Compound	Symmetry	System	Method	Electron work function [eV]
Sc2TaB6	P6/mmm	(10-10) surface	r2SCAN+rVV10	3.9
Sr₃Mg₂In₉(012) surface	No. 71	-	r2SCAN meta-GGA	3.5
TiNbMo(010) surface	No. 42	-	r2SCAN meta-GGA	4.6
Pd3Te8	R-3	(0001) surface	r2SCAN+rVV10	4.8
MgCu₂Ga₃(013) surface	No. 71	-	r2SCAN meta-GGA	4.0
Y₄N₃S(011̄5) surface	No. 166	-	r2SCAN meta-GGA	2.5
BaSrZrNbO₆(110) surface	No. 216	-	r2SCAN+rVV10	2.8
PrCu2Ge2	I4/mmm	(103) surface	r2SCAN meta-GGA	4.0